Calculated properties

crystal	space group	case	method	remark	result
ScGaAl2N4	P-42m	-	DFT (PBEsol)	-	calculated smallest direct gap 3.351 eV
GeTiO₄	F4̄3m	-	DFT (PBE)	-	volume 23.1 Å³ per atom
ordered Mg₀.₅Zn₀.₅O	R3̄m	-4.5% biaxial strain in the (0001) plane, other dimensions held	DFT (PBEsol)	-	lowest optical phonon at the zone centre (negative if imaginary) 198.6 cm⁻¹; mean electronic relative permittivity 3.843
Mg2PdZn	P4/mmm	-	PET-OMat-S (machine-learned potential)	without LO-TO splitting	highest zone-center phonon 277 cm⁻¹